DFT results

Task: estimate the DFT (r2SCAN) result for PtCoGeSi (P4mm).
Answer: ρ_calc 10.84 g/cm³, mean NN distance 2.360 Å, a-axis length 3.314 Å, lattice parameter c 4.947 Å and average distance from the Co site to its 10 nearest neighbors 2.630 Å

Task: estimate the DFT (r2SCAN) result for Sc2PtAl4Sn2 (I4/mmm).
Answer: ρ_calc 5.892 g/cm³, mean NN distance 2.696 Å, a-axis length 4.279 Å, lattice parameter c 19.40 Å and average distance from the Sn site to its 9 nearest neighbors 2.966 Å

Task: estimate the DFT-PBEsol result for Pd6Ge2Si (P-62m).
Answer: ρ_calc 10.40 g/cm³, mean NN distance 2.489 Å, a-axis length 6.604 Å, lattice parameter c 3.432 Å and Pd-site bond distance averaged over the first neighbor shell 2.806 Å

Q: What does hybrid DFT (HSE06) give for Be2CuScTe4 (I-42m)?
A: The ρ_calc is 5.023 g/cm³, the mean NN distance is 2.528 Å, the a-axis length is 5.796 Å, the lattice parameter c is 12.54 Å and the average distance from the Sc site to its 4 nearest neighbors is 2.776 Å.

Q: What does rev-vdW-DF2 give for LuSI (R-3m)?
A: The ρ_calc is 6.232 g/cm³, the mean NN distance is 2.815 Å, the a-axis length is 4.345 Å, the lattice parameter c is 32.65 Å and the average distance from the Lu site to its 4 nearest neighbors is 2.661 Å.
In experiments on LuSI (hexagonal), the density is 5.7 g/cm³ (X-ray density).

Q: What does hybrid DFT (HSE06) give for ordered CuGa0.5Al0.5S2 (Ama2)?
A: The ρ_calc is 3.868 g/cm³, the mean NN distance is 2.247 Å, the a-axis length is 7.562 Å, the b-axis length is 7.543 Å and the lattice parameter c is 10.60 Å.

Q: What does DFT (r2SCAN) give for CdSe2 (Fm-3m)?
A: The ρ_calc is 6.049 g/cm³, the mean NN distance is 2.889 Å, the a-axis length is 6.671 Å and the average distance from the Cd site to its 8 nearest neighbors is 2.889 Å.

Task: estimate the DFT-PBEsol result for Au7Ni2Sn2Sb (P-3m1).
Answer: ρ_calc 13.54 g/cm³, mean NN distance 2.632 Å, a-axis length 4.207 Å, lattice parameter c 14.84 Å and Au-site bond distance averaged over the first neighbor shell 3.096 Å